First-principles data

1. Rb2LiAlF6 in Fm-3m: PET-MAD-S 1.6 (machine-learned potential) formation energy -3.47 eV/atom
2. FrAgF5 in C2/m: HISS calculated band gap 0.00 eV
3. SrCaPCl in P3m1: PBEsol shear modulus (Hill average) 11.56 GPa, Young's modulus (Hill average) 31.42 GPa, elastic constant C11 64.31 GPa, elastic constant C12 21.51 GPa, elastic constant C13 24.53 GPa
4. Sc2HfN in Immm: r²SCAN lattice constant a 3.303 Å, lattice constant b 4.379 Å, lattice constant c 10.02 Å, density 6.469 g/cm³, mean distance to the nearest neighbour 2.217 Å